r2SCAN+rVV10 predicts that a Br atom (in BBr2; bonded to B; one of 2 alike) of the adsorbed product of the step O-H* + BBr3 → O-BBr2* + HBr on α-cristobalite SiO<sub>2</sub>(101) surface with 4.9 single silanol groups per nm² (θ = 0.61 nm⁻²) (remark: the product may have lower forms) has a Br–B bond length of 1.91 Å and a vertical offset Δz from the highest non-H atom of the pre-adsorption surface of 1.5 Å.